With LAK + Boltzmann transport with a constant mean free path, we obtain for HfRhSi (space group Pnma) (r2SCAN-relaxed structure, b < a < c) (remark: the same calculation in r2SCAN missed its lab check; a component's sign depends on the scattering that is assumed) a weak-field ordinary Hall coefficient at 295 K with the magnetic field along the a axis of -0.929 ×10⁻¹⁰ m³/C, an initial slope dρ_H/dB of the ordinary Hall resistivity for B ∥ b at 295 K (negative if electron-like) of 1.98 ×10⁻¹⁰ m³/C, a weak-field ordinary Hall constant at 295 K for a c-axis field (positive if hole-like) of 1.02 ×10⁻¹⁰ m³/C and a direction-averaged ordinary low-field Hall coefficient RH at 295 K (negative for electrons) of 0.690 ×10⁻¹⁰ m³/C.
Calculations on L10 GaTi (r2SCAN-relaxed structure) with HSE06 + Boltzmann transport with a constant mean free path (remark: the same calculation in r2SCAN missed its lab check) yield a weak-field ordinary Hall coefficient at 295 K with the magnetic field along the a axis of -0.583 ×10⁻¹⁰ m³/C, a weak-field ordinary Hall constant at 295 K for a c-axis field (positive if hole-like) of -0.184 ×10⁻¹⁰ m³/C and a direction-averaged ordinary low-field Hall coefficient RH at 295 K (negative for electrons) of -0.450 ×10⁻¹⁰ m³/C.
Calculations on HfSb2 (space group P4/nmm) (r2SCAN structure) with LAK + Boltzmann transport with a constant mean free path (remark: the same calculation in r2SCAN missed its lab check; may not be converged; so anisotropic that a polycrystal's value can lie far from the mean) yield a weak-field ordinary Hall coefficient at 295 K with the magnetic field along the a axis of 4.59 ×10⁻¹⁰ m³/C, a weak-field ordinary Hall constant at 295 K for a c-axis field (positive if hole-like) of 2.55 ×10⁻¹⁰ m³/C and a direction-averaged ordinary low-field Hall coefficient RH at 295 K (negative for electrons) of 3.91 ×10⁻¹⁰ m³/C.
With LAK + Boltzmann transport with a constant mean free path, we obtain for GeLuRh (space group Pnma) (r2SCAN-relaxed structure, b < a < c) (remark: the same calculation in r2SCAN missed its lab check) a weak-field ordinary Hall coefficient at 295 K with the magnetic field along the a axis of 3.46 ×10⁻¹⁰ m³/C, an initial slope dρ_H/dB of the ordinary Hall resistivity for B ∥ b at 295 K (negative if electron-like) of 2.15 ×10⁻¹⁰ m³/C, a weak-field ordinary Hall constant at 295 K for a c-axis field (positive if hole-like) of -5.41 ×10⁻¹⁰ m³/C and a direction-averaged ordinary low-field Hall coefficient RH at 295 K (negative for electrons) of 0.069 ×10⁻¹⁰ m³/C.
With r²SCAN + SOC + Boltzmann transport with a constant mean free path, we obtain for Hf2Ni2Sn (space group P4/mbm) (r2SCAN-relaxed structure) (remark: the same calculation in r2SCAN missed its lab check; so anisotropic that a polycrystal's value can lie far from the mean) a weak-field ordinary Hall coefficient at 295 K with the magnetic field along the a axis of 0.186 ×10⁻¹⁰ m³/C, a weak-field ordinary Hall constant at 295 K for a c-axis field (positive if hole-like) of 10.6 ×10⁻¹⁰ m³/C and a direction-averaged ordinary low-field Hall coefficient RH at 295 K (negative for electrons) of 3.67 ×10⁻¹⁰ m³/C.
With HSE06 + Boltzmann transport with a constant mean free path, we obtain for GaLaZn (space group P6_3/mmc) (r2SCAN-relaxed structure) (remark: the same calculation in r2SCAN missed its lab check; the mean Hall coefficient's sign depends on the scattering that is assumed) a weak-field ordinary Hall coefficient at 295 K with the magnetic field along the a axis of 2.14 ×10⁻¹⁰ m³/C, a weak-field ordinary Hall constant at 295 K for a c-axis field (positive if hole-like) of 0.924 ×10⁻¹⁰ m³/C and a direction-averaged ordinary low-field Hall coefficient RH at 295 K (negative for electrons) of 1.73 ×10⁻¹⁰ m³/C.
With HSE06 + Boltzmann transport with a constant relaxation time, we obtain for TlCu2Se2 (space group I4/mmm) (r2SCAN structure) (remark: the same calculation in r2SCAN missed its lab check on Hall coefficients for a constant mean free path; so anisotropic that a polycrystal's value can lie far from the mean) a weak-field ordinary Hall coefficient at 295 K with the magnetic field along the a axis of 1.02 ×10⁻¹⁰ m³/C, a weak-field ordinary Hall constant at 295 K for a c-axis field (positive if hole-like) of 1.93 ×10⁻¹⁰ m³/C and a direction-averaged ordinary low-field Hall coefficient RH at 295 K (negative for electrons) of 1.32 ×10⁻¹⁰ m³/C.
With r²SCAN + SOC + Boltzmann transport with a constant relaxation time, we obtain for Pd3Bi (space group Pmma) (r2SCAN structure, axes c < b < a) (remark: the same calculation in r2SCAN missed its lab check on Hall coefficients for a constant mean free path; a component's sign depends on the scattering that is assumed) a weak-field ordinary Hall coefficient at 295 K with the magnetic field along the a axis of 1.80 ×10⁻¹⁰ m³/C, an initial slope dρ_H/dB of the ordinary Hall resistivity for B ∥ b at 295 K (negative if electron-like) of -7.63 ×10⁻¹⁰ m³/C, a weak-field ordinary Hall constant at 295 K for a c-axis field (positive if hole-like) of -0.113 ×10⁻¹⁰ m³/C and a direction-averaged ordinary low-field Hall coefficient RH at 295 K (negative for electrons) of -1.98 ×10⁻¹⁰ m³/C.
With r²SCAN + SOC + Boltzmann transport with a constant mean free path, we obtain for alpha-AuTi (r2SCAN-relaxed structure) (remark: the same calculation in r2SCAN missed its lab check; so anisotropic that a polycrystal's value can lie far from the mean) a weak-field ordinary Hall coefficient at 295 K with the magnetic field along the a axis of 1.19 ×10⁻¹⁰ m³/C, a weak-field ordinary Hall constant at 295 K for a c-axis field (positive if hole-like) of 1.11 ×10⁻¹⁰ m³/C and a direction-averaged ordinary low-field Hall coefficient RH at 295 K (negative for electrons) of 1.16 ×10⁻¹⁰ m³/C.
Calculations on AuCu3-type Ga3Lu with PBEsol + Boltzmann transport with electron-phonon scattering (remark: the same calculation in r2SCAN missed its lab check on Hall coefficients for a constant mean free path) yield a normal Hall coefficient at 295 K (low field, negative for n-type conduction) of -2.19 ×10⁻¹⁰ m³/C and a phonon-limited Hall mobility μH at 295 K of 19 cm²/Vs.
With r²SCAN + SOC + Boltzmann transport with a constant relaxation time, we obtain for Ge3PtSr (space group I4mm) (r2SCAN-relaxed structure) (remark: the same calculation in r2SCAN missed its lab check on Hall coefficients for a constant mean free path) a weak-field ordinary Hall coefficient at 295 K with the magnetic field along the a axis of 2.39 ×10⁻¹⁰ m³/C, a weak-field ordinary Hall constant at 295 K for a c-axis field (positive if hole-like) of 4.59 ×10⁻¹⁰ m³/C and a direction-averaged ordinary low-field Hall coefficient RH at 295 K (negative for electrons) of 3.12 ×10⁻¹⁰ m³/C.
Calculations on AgLi2Sn (space group F-43m) (r2SCAN-relaxed structure) with HSE06 + Boltzmann transport with a constant mean free path (remark: the same calculation in r2SCAN missed its lab check) yield a normal Hall coefficient at 295 K (low field, negative for n-type conduction) of 2.41 ×10⁻¹⁰ m³/C.